| Crystal | Space group | System | Theory | Remark | Result |
|---|---|---|---|---|---|
| zirconium impurity at the (11-21)[1-100] symmetric tilt boundary in hexagonal close-packed ruthenium | - | area per solute atom of 0.84 nm² | GGA-PBEsol | only its sign in r2SCAN was checked against measurements | Δ(2γ_int) per solute atom in the Rice-Wang model, solute at its most stable site on either fracture surface (negative = embrittling) -1.57 eV |
| Si | - | Ga-Pt pair (Ga_Si–Pt_Si), charge 0, spin 1/2, about Cs symmetry, nucleus: Si with 3 Si at 2.34 to 2.36 Å and 1 Pt at 2.35 Å, 2.35 Å from the atom with the most spin | DD-PBE0 on HSE06 geometries | the isotropic part lacks core polarization | Fermi-contact hyperfine coupling a for silicon-29 -65.0 MHz; ²⁹Si dipolar hyperfine coupling T (A∥ = a_iso + 2T) -23.2 MHz |
| NH₂* + O* → NH* + OH* on Al-terminated NiAl(100) | - | - | rev-vdW-DF2 | not checked against measurements | reaction energy relative to isolated adsorbed species, without coadsorbate interactions 0.78 eV |
| amorphous In-Zn-O with In:Zn = 1:2 | - | Zn atom (neighbours O at 1.92, 1.94, 1.98 and 2.00 Å; nearest metal Zn at 2.88 Å; 2.71 Å from the defect) at interstitial H (charge +1; as a hydroxyl; nearest metals Zn at 2.3 Å, Zn at 2.5 Å, Zn at 2.5 Å, In at 2.6 Å and Zn at 2.7 Å) | r²SCAN | not checked against measurements; a learned potential made the glass; without the cell's charged background, about 0.2 eV higher per unit of positive charge; with the core hole its sign may differ | initial-state Zn 1s core-level shift (CLS) from the mean Zn binding energy in the defect-free film -0.02 eV; initial-state Zn 1s core-level binding energy shift relative to the same atom in the defect-free structure 0.27 eV |
| bare (0001) β-Si₃N₄ | - | F atom (bonded to C; one of 6 alike) of intact adsorbed hexafluoroacetylacetone (enol), surface coverage 0.67 nm⁻² | r2SCAN on r2SCAN+rVV10 geometries | the surface is metastable, as it has a lower form; at best metastable, as a reacted form is lower | ground-state Bader charge of F -0.67 e; net Bader charge of the core-ionized fluorine atom, core-hole charge included 0.06 e; number of electrons gained by the adsorbate on core-hole formation from Bader analysis, which overestimates the charge transfer 0.18; full span of initial-state F 1s XPS shifts within the set of like atoms (highest − lowest) 0.31 eV |
| m-HfO₂ | - | Ca-S pair (Ca_Hf–S_O), charge +2, on the O site with 3 Hf at 2.04 to 2.14 Å, atom: O with 1 S at 1.65 Å, 2 Hf at 2.09 to 2.48 Å and 1 Ca at 2.32 Å, 1.6 Å from the defect | r²SCAN | - | ground-state Bader charge of O -1.28 e; defect-induced change in the Bader charge on oxygen 0.01 e |
| saddle point for the gas-phase MoF₅ + CH₃OH → Mo(CH₃O)F₄ + HF protonolysis reaction | - | doublet PES | ωB97X-D3(BJ) | - | d(Mo–F) of the breaking bond 2.16 Å; bond order (Mayer) of the Mo–F bond undergoing cleavage 0.44; d(H–O) of the breaking bond 1.27 Å; bond order (Mayer) of the H–O bond undergoing cleavage 0.38; r_Mo–O (forming bond) 1.98 Å; Mayer bond order of the forming Mo-O bond 0.75 |
| 4H-CSi | - | Sc-F pair (Sc_Si–Fᵢ), polytype 4H, quasicubic (k) Si lattice site, defect charge +1, total spin 1/2, point group ≈ Cs | r2SCAN on HSE06 geometries | - | sum of C atomic spin populations 0.86 electrons; sum of F atomic spin populations 0.02 electrons; sum of Sc atomic spin populations 0.09 electrons; sum of Si atomic spin populations 0.03 electrons |
| ScAl7N8 | Cm | interstitial Au, an ordered alloy | r2SCAN with HSE06 band edges | a lower state may be missing; spin-orbit coupling matters here, and is left out; less sure for a partly filled d or f shell; the host's gap may be too narrow | (+/-) defect level above the top of the valence band 3.94 eV; (+/-) defect level below the bottom of the conduction band 1.41 eV |
| clean (111) surface of copper | - | Cl atom (bonded to P; one of 3 alike) of intact adsorbed POCl3, surface coverage 1.14 nm⁻² | r2SCAN ΔSCF on r2SCAN+rVV10 geometries | not checked against measurements; at best metastable, as a reacted form is lower | Cl 2p3/2 binding energy shift relative to Cl bonded to P in gas-phase POCl₃ (work function of the adsorbate-free surface added) -1.87 eV; Cl 2p3/2 BE shift, initial-state part (adsorbate-free surface WF added, reference: Cl bonded to P in gas-phase POCl₃) 1.10 eV; Cl 2p3/2 BE shift due to final-state effects, referenced to Cl bound to P in POCl₃ vapor (WF of the adsorbate-free surface added to the BE) -2.97 eV |
| one Br atom on free-standing graphene with a single C vacancy whose 3 rim atoms are replaced by N | - | - | RPBE-D3(0) on r2SCAN+rVV10 geometries | r2SCAN+rVV10 missed the one such barrier measured; bonds of the sheet break open; partly strain, at r2SCAN+rVV10's lattice constant | energy of the membrane-crossing transition state relative to the separated atom and sheet 5.29 eV; through-sheet TS energy relative to ½ Br₂ 6.40 eV; saddle-point energy for passage through the sheet, relative to the pristine-sheet adatom 6.09 eV |
| N at the Σ13 (510)[001] symmetric tilt grain boundary in bcc W | - | one solute atom per 0.77 nm² | r²SCAN | not checked against measurements | E(solute at its most stable site on either fracture surface) − E(solute on an interstitial site in bulk W) -4.00 eV |
| gas-phase protolysis Pt(MeCp)(CH3)3 + CH3C(O)OH → Pt(CH3C(O)O)(CH3)3 + MeCpH | - | MeCpH: 1-methylcyclopentadiene | ωB97X-D3(BJ) | - | reacting Pt-C bond length in reactant 1 2.31 Å; Mayer bond index for the Pt-C bond that reacts in the first reactant 1.36; Hirshfeld atomic charge on platinum in reactant 1 0.49 e; length of the reacting H–O bond in the second reactant 0.97 Å; MBO of the reacting H–O bond in reactant 2 0.95 |
| wurtzite AlN | P63mc | B on Al's site next to B on Al's site, charge +1, spin 1/2, about C1 symmetry, nucleus: B with 4 N at 1.60 to 1.66 Å, part of the defect, 1.6 Å from the atom with the most spin | HSE | - | ¹¹B quadrupolar coupling constant CQ -0.25 MHz; asymmetry of the EFG tensor 0.89; site spin magnetisation (Voronoi-cell integration) -0.012 electrons; s-orbital spin population in the atom's PAW sphere -0.005 electrons; Np↑ − Np↓ in the atom's PAW sphere -0.015 electrons |
| β-Ga2O3 | C2/m | Ca on Ga's site next to Sn on Ga's site, charge +1, spin 1/2, on the Ga site with 6 O at a mean 2.00 Å and the Ga site with 6 O at a mean 2.00 Å, about C1 symmetry, nucleus: Sn with 6 O at 2.02 to 2.10 Å, part of the defect, 5.03 Å from the atom with the most spin | DD-PBE0 on HSE06 geometries | - | site spin magnetisation (Voronoi-cell integration) 0.000 electrons |
| BN | F-43m, #216 | B self-interstitial (Bᵢ), charge +1, D2d symmetry, local vibrational mode: the 2nd highest of 2, degenerate | r²SCAN | - | harmonic vibrational frequency shift on substituting ¹⁰B for the defect's ¹¹B 35.9 cm⁻¹ |